DFT results

Crystal  Case  Theory  Remark  Result
AlCl3 adsorbed on Si(100)-(2×1) with one OH and one H per dimer, all OH on the same side of the row  coverage 0.85 per nm², intact  r²SCAN+rVV10  not checked against measurements; counts from the monomer, though the vapour can be largely dimers  adsorption energy (negative if bound) -2.00 eV
Ru interstitial in a-ZrO$_2$  charge -1, mean over cells' lowest sites  r2SCAN  a learned potential made the glass  QTAIM charge of Ru -0.08 e; total magnetisation 1 Bohr magnetons